Simulation summary

Within DFT-PBEsol, Sb(Te) in Li5GaN2Te [P4/mmm, no. 123] (1 in 4) is found to have a lattice constant a of 4.304 Å, a lattice constant c of 7.452 Å, a mean distance from the doped site to its 12 nearest neighbours of 2.873 Å and a change in volume per atom of -0.630 %. AuAlSn2 [P-3m1, no. 164] was studied in DFT-PBEsol, where its lattice constant a equals 4.509 Å, its lattice constant c equals 5.164 Å, its density equals 8.425 g/cm³, its mean distance to the nearest neighbour equals 2.733 Å and its shortest distance between two atoms equals 2.582 Å. O(N) (site 3 of 4) in YSc7N8 [C2/m, no. 12] (12.5% O) was studied in DFT-PBEsol, where its lattice constant a equals 20.90 Å, its lattice constant b equals 3.193 Å, its lattice constant c equals 5.521 Å, its mean distance from the doped site to its 6 nearest neighbours equals 2.309 Å and its change in volume per atom equals -0.502 %. Within rev-vdW-DF2, Sb(Fe) in CdI2-type FeBr2 [P-3m1, no. 164] (25% Sb) is found to have a lattice constant a of 3.824 Å, a lattice constant c of 6.225 Å, a mean distance from the doped site to its 6 nearest neighbours of 2.800 Å and a change in volume per atom of 8.482 %. Within DFT-r2SCAN, Bi(Si) (next to 1 Si and 3 Sn) in SnGe7Si4 [P3m1, no. 156] (1 in 12) is found to have a lattice constant a of 4.020 Å, a lattice constant c of 19.95 Å, a mean distance from the doped site to its 4 nearest neighbours of 2.778 Å and a change in volume per atom of 2.315 %. Within DFT-PBE, Al2NAs [P3m1] is found to have a lattice constant a of 3.552 Å, a lattice constant c of 5.977 Å, a density of 3.634 g/cm³, a mean distance to the nearest neighbour of 2.063 Å and a mean distance from Al to its nearest neighbour of 2.001 Å. Experiment gives HfO2 (tetragonal, P42/nmc) a density of 10.01 g/cm³ (high-temperature phase). Within DFT-r2SCAN, rutile HfO2 [P42/mnm, no. 136] is found to have a lattice constant a of 4.838 Å, a lattice constant c of 3.220 Å, a density of 9.273 g/cm³, a mean distance to the nearest neighbour of 2.087 Å and a mean distance from Hf to its 6 nearest neighbours of 2.090 Å. MgZn2O3 [P3m1] was studied in DFT-PBE, where its lattice constant a equals 3.294 Å and its lattice constant c equals 15.74 Å. In the lab, TiAl (P4/mmm) shows a density of 3.91 g/cm³. Within DFT-PBE, TiAl [P-6m2, no. 187] is found to have a lattice constant a of 2.880 Å, a lattice constant c of 4.645 Å, a density of 3.725 g/cm³, a mean distance to the nearest neighbour of 2.856 Å and a shortest distance between two atoms of 2.856 Å. Within DFT-PBEsol, Ge(Ga) (next to 1 As, 3 In and 3 Li) in Li2InGa2As [P3m1, no. 156] (1 in 12) is found to have a lattice constant a of 4.409 Å, a lattice constant c of 6.821 Å, a mean distance from the doped site to its 7 nearest neighbours of 2.726 Å and a change in volume per atom of 0.100 %. Within DFT-r2SCAN, Pb2SnSe2Te [C2/m, no. 12] is found to have a lattice constant a of 7.645 Å, a lattice constant b of 13.24 Å and a lattice constant c of 4.411 Å. B(Si) (site 6 of 9) in ordered Ge0.1Si0.9 [Cm, no. 8] (5.56% B) was studied in DFT-r2SCAN, where its lattice constant a equals 12.60 Å, its lattice constant b equals 3.796 Å, its lattice constant c equals 9.331 Å, its mean distance from the doped site to its 4 nearest neighbours equals 2.065 Å and its change in volume per atom equals -4.543 %.